Simulation summary

With optB86b-vdW, we obtain for a bilayer of α-In2Se3 (fourfold side up) on α-In2Se3 (fourfold side down) midway between AbBcA BaCcB and AbBcA CbAaC stacking (at -1% biaxial strain, sites lettered from the bottom, anions in capitals) (remark: not checked against measurements; a layer's own planes slip at some shifts, so it may keep its form only by symmetry; sensitive to the choice of valence shells) a relative energy ΔE (reference: AbBcA BaCcB stacking) of 22.32 meV per unit cell and an interlayer distance between facing atomic planes of 3.090 Å.